First-principles data

Compound; System; Functional; Remark; Result
pair of neutral Ag atoms in vacuum; lowest electronic state found, relative to the separated-atom limit; scalar-relativistic ωB97M-V; not checked against measurements; "E_int at R = 0.35 Å 8611.2 eV; E_int at R = 0.4 Å 5916.8 eV; E_int at R = 0.45 Å 4254.5 eV; E_int at R = 0.5 Å 3156.6 eV; E_int at R = 0.6 Å 1801.3 eV; E_int at R = 0.7 Å 1026.8 eV"
isolated neutral Cu–Ru atom pair; lowest electronic state found, relative to the separated-atom limit; scalar-relativistic CCSD(T); not checked against measurements; "E_int at R = 0.3 Å 8121.1 eV; E_int at R = 0.35 Å 5459.0 eV; E_int at R = 0.4 Å 3777.9 eV; E_int at R = 0.45 Å 2701.3 eV; E_int at R = 0.5 Å 1986.8 eV; E_int at R = 0.6 Å 1043.8 eV"
isolated neutral Cs–Hf atom pair; lowest electronic state found, relative to the separated-atom limit; scalar-relativistic MP2; "not checked against measurements; lacks spin-orbit coupling, which matters here; less sure, as one determinant describes the pair poorly"; E_int at R = 2.2 Å 3.494 eV
isolated neutral Zn–Ag atom pair; lowest electronic state found, relative to the separated-atom limit; scalar-relativistic ωB97M-V; not checked against measurements; "E_int at R = 0.7 Å 638.7 eV; E_int at R = 0.8 Å 389.0 eV; E_int at R = 0.9 Å 245.3 eV; E_int at R = 1 Å 157.2 eV; E_int at R = 1.1 Å 101.4 eV; E_int at R = 1.2 Å 64.42 eV"
isolated neutral Ca–Rb atom pair; lowest electronic state found, relative to the separated-atom limit; scalar-relativistic ωB97M-V; not checked against measurements; "E_int at R = 0.6 Å 773.7 eV; E_int at R = 0.7 Å 487.9 eV; E_int at R = 0.8 Å 320.4 eV; E_int at R = 0.9 Å 213.1 eV; E_int at R = 1 Å 143.1 eV; E_int at R = 1.1 Å 99.61 eV"
an isolated pair of neutral Pd and Ag atoms; lowest electronic state found, relative to the separate atoms; scalar-relativistic MP2; not checked against measurements; "E_int at R = 1 Å 229.1 eV; E_int at R = 1.1 Å 148.2 eV; E_int at R = 1.2 Å 97.16 eV; E_int at R = 1.3 Å 62.64 eV; E_int at R = 1.5 Å 25.63 eV; E_int at R = 1.6 Å 16.05 eV"
isolated neutral Ca–Ga atom pair; lowest electronic state found, relative to the separated-atom limit; scalar-relativistic Hartree-Fock; not checked against measurements; "E_int at R = 1.8 Å 6.709 eV; E_int at R = 2 Å 3.566 eV; E_int at R = 2.2 Å 1.785 eV; E_int at R = 2.4 Å 0.828 eV; E_int at R = 2.6 Å 0.332 eV"
isolated neutral Ar–Y atom pair; lowest electronic state found, relative to the separated-atom limit; scalar-relativistic ωB97M-V; not checked against measurements; "E_int at R = 1.2 Å 66.06 eV; E_int at R = 1.3 Å 46.04 eV; E_int at R = 1.4 Å 32.41 eV; E_int at R = 1.5 Å 22.92 eV; E_int at R = 1.6 Å 16.20 eV; E_int at R = 1.8 Å 8.020 eV"